Calculated properties

Task: estimate the PET-OMat-S (machine-learned potential) result for LiCs2Sb (space group #63).
Answer: lowest zone-centre optic mode frequency (negative when imaginary) 30.80 cm-1

Task: estimate the PET-OMAD-S (machine-learned potential) result for SnPb4S5 (space group #12).
Answer: lowest zone-centre optic mode frequency (negative when imaginary) 40.62 cm-1